Compound & Symmetry & Method & Result \\
\hline
Y2CrAuC & P4/mmm & DFT (r2SCAN) & mean net atomic charge of Y from Bader analysis 1.76 e; mean net atomic charge of Cr from Bader analysis 0.50 e; mean net atomic charge of Au from Bader analysis -1.95 e; mean net atomic charge of C from Bader analysis -2.07 e \\
Ru2Al & Cmcm & DFT (r2SCAN) & mean net atomic charge of Ru from Bader analysis -1.03 e; mean net atomic charge of Al from Bader analysis 2.06 e \\
La$_{4}$Ga$_{3}$ & R$\bar{3}$m & DFT (r2SCAN) & mean net atomic charge of La from Bader analysis 1.09 e; mean net atomic charge of Ga from Bader analysis -1.46 e \\
Sr2NiAuP2 & P-6m2 & DFT (r2SCAN) & mean net atomic charge of Sr from Bader analysis 1.43 e; mean net atomic charge of Ni from Bader analysis -0.25 e; mean net atomic charge of Au from Bader analysis -0.64 e; mean net atomic charge of P from Bader analysis -0.98 e \\
Na$_{4}$Cu$_{3}$FeO$_{8}$ & R$\bar{3}$m & r2SCAN+U & mean net atomic charge of Na from Bader analysis 0.86 e; mean net atomic charge of Cu from Bader analysis 1.37 e; mean net atomic charge of Fe from Bader analysis 1.88 e; mean net atomic charge of O from Bader analysis -1.18 e \\
D03 Ni$_{3}$Sn & - & DFT (r2SCAN) & mean net atomic charge of Ni from Bader analysis -0.17 e; mean net atomic charge of Sn from Bader analysis 0.50 e \\
Ba$_{6}$O$_{5}$F & C2/m & DFT (r2SCAN) & mean net atomic charge of Ba from Bader analysis 1.39 e; mean net atomic charge of O from Bader analysis -1.49 e; mean net atomic charge of F from Bader analysis -0.89 e \\
Rb$_{3}$LaEr$_{2}$Te$_{6}$ & C2/m & r2SCAN+rVV10 & mean net atomic charge of Rb from Bader analysis 0.78 e; mean net atomic charge of La from Bader analysis 1.76 e; mean net atomic charge of Er from Bader analysis 1.82 e; mean net atomic charge of Te from Bader analysis -1.29 e \\
Sr$_{3}$In$_{4}$Bi$_{4}$ & Immm & r2SCAN+rVV10 & mean net atomic charge of Sr from Bader analysis 1.40 e; mean net atomic charge of In from Bader analysis -0.01 e; mean net atomic charge of Bi from Bader analysis -1.04 e \\
La$_{4}$RuCu$_{3}$ & P4/mmm & DFT (r2SCAN) & mean net atomic charge of La from Bader analysis 1.21 e; mean net atomic charge of Ru from Bader analysis -1.46 e; mean net atomic charge of Cu from Bader analysis -1.12 e \\
Ti4ZnAl11 & P4mm & DFT (r2SCAN) & mean net atomic charge of Ti from Bader analysis 0.92 e; mean net atomic charge of Zn from Bader analysis -0.79 e; mean net atomic charge of Al from Bader analysis -0.26 e \\
Sr$_{2}$Pd$_{7}$Al$_{12}$ & P$\bar{6}$ & DFT (r2SCAN) & mean net atomic charge of Sr from Bader analysis 1.35 e; mean net atomic charge of Pd from Bader analysis -2.74 e; mean net atomic charge of Al from Bader analysis 1.38 e \\